First-principles data

## WTe2 in P-6m2, 2D form, 2-layer-thick film
rVV10 results
average electron effective mass: 0.32 m_0

## Rb2CdPb in Cmcm, Bi substituting for Pb, 1 in 8
r²SCAN+rVV10 results
remark: doubtful
substitution energy: -0.54 eV

## GaPt4Ca2Si3 in C222, Al_Si (5-fold site), 1 of 9 replaced
PBEsol results
DOS within ~0.4 eV of E_F: 0.471 states/eV per atom

## TaLuO4 in P21/c
HSE06 results
calculated largest energy gap near the Fermi level: 5.426 eV
calculated electronic gap between occupied and empty levels: 5.426 eV

## AgKCsSb in P21/m, Ge_Sb, 1 of 8 replaced
PBEsol results
calculated electronic gap between occupied and empty levels: 0.328 eV

## GeSiO4 in P-421m, (001) surface, 11.2 Å film
LDA results
remark: doubtful: it includes the strain energy of another functional's geometry
specific surface energy: 2.95 J m⁻²

## HfZr2MoN4 in P3m1, C substituting for N (next to 3 Hf and 3 Mo), 1 in 16
HSE06 results
DOS within ~0.4 eV of E_F: 0.345 states/eV per atom

## Zn2SeO3 in Pn-3m
r2SCAN results
DOS within ~0.4 eV of E_F: 0.802 states/eV per atom

## PbSr5Te6 in P-31m
r2SCAN results
B_0: 36 GPa

## Cd2ZnSe3 in P3m1, (11-20) surface, 6.3 Å film
PBEsol results
specific surface energy: 0.36 J m⁻²

## PtTeCl2 in P-1, sheet, 2 layers
r²SCAN+rVV10 results
energy of cleavage: 0.34 J m⁻²

## InCl3, Y_In in a sheet, 1 of 8 replaced
PBEsol results
VBM depth below vacuum: 8.17 eV

## ordered MoS0.5Te1.5 in C2/m, 2D form, 4-layer-thick film
r2SCAN results
VBM depth below vacuum: 4.47 eV

## CuIr2La2 in C2/m
PBEsol results
remark: doubtful: it relaxed to a cell whose proportions differ from the given one's by over 8%
DOS within ~0.4 eV of E_F: 0.623 states/eV per atom

## EuFCl in P4/nmm, (100) slab, thickness t = 4.0 Å
HSE06 results
VBM depth below vacuum: 4.64 eV

## Cu3NiCo in I4mm, (110) slab, thickness t = 5.3 Å
r2SCAN results
electron work function: 4.65 eV

## ZnHgMgS3 in Imm2, (010) slab, thickness t = 4.0 Å
PBEsol results
calculated band gap E_g: 1.98 eV

## ordered AlP0.5As0.5 in R-3m, As_Al (q = 0) (next to 6 As), pure-element reservoirs, 32-atom supercell
r²SCAN+SOC results
remark: doubtful: it includes the strain energy of another functional's geometry
formation enthalpy: 1.06 eV

## Al3Fe4Ta in P4/mmm, (110) slab, thickness t = 4.1 Å
r2SCAN results
remark: doubtful
electron spin polarization in an energy window around E_F: -5.75 %

## MgYPd2 in P4/mmm, (110) surface, 4.8 Å film
HSE06 results
DOS within ~0.2 eV of E_F: 0.420 states/eV per atom

## In4Zr3HfN8 in I4mm
BEEF-vdW results
remark: doubtful: it includes the strain energy of another functional's geometry
formation energy from the elements: -0.59 eV/atom

## ZnCu2SiSe4 in Pmn21, C_Si, 1 of 4 replaced
r2SCAN results
substitution energy: 4.07 eV

## RuSi4P4 in P1, Sn substituting for P (site 4 of 4), 1 in 24
r2SCAN results
unit cell dimension a: 4.975 Å
b-axis lattice constant: 5.665 Å
unit-cell edge length c: 6.220 Å
avg. dopant–NN distance (4 neighbors): 2.498 Å
relative change in mean atomic volume: 1.445 %

## Ru4VSc3 in P4/mmm, (110) slab, thickness t = 6.6 Å
r²SCAN+SOC results
electron work function: 4.29 eV

## TaSiC2 in Cm, (010) slab, thickness t = 4.9 Å
r2SCAN results
electron work function: 4.50 eV

## PtNb2S4Se2 in C2/m, neutral S vacancy (next to 3 Nb), 27-atom cell, from the pure elements
PET-OMAD-S (machine-learned potential) results
remark: doubtful: it includes the strain energy of another functional's geometry
formation enthalpy: 1.76 eV

## AlIn2N3 in R3, C_N (site 2 of 4), 1 of 24 replaced
TASK results
net μ_spin per cell: 1 μB
largest on-site spin moment: 0.280 μB

## PtCoGe, (010) film, about 9 Å thick (on the ordered crystal's own axes), with Ru for the outermost Co
HISS results
remark: doubtful
electron work function: 4.78 eV

## GeSi2 in P2/m, Sn_Si (next to 2 Ge and 2 Si), 1 of 16 replaced
DD-RSH-CAM results
calculated largest energy gap near the Fermi level: 0.828 eV
calculated electronic gap between occupied and empty levels: 0.828 eV

## Ni2Cr in I4/mmm, (001) slab, thickness t = 5.3 Å
HSE06 results
electron work function: 4.14 eV

## VBaAs2O8 in C2/m, (100) slab, thickness t = 12.3 Å
HSE06 results
electron work function: 6.48 eV

## BiAu in P63/mmc, (10-10) slab, thickness t = 11.9 Å
HSEsol results
remark: doubtful: it includes the strain energy of another functional's geometry
specific surface energy: 0.50 J m⁻²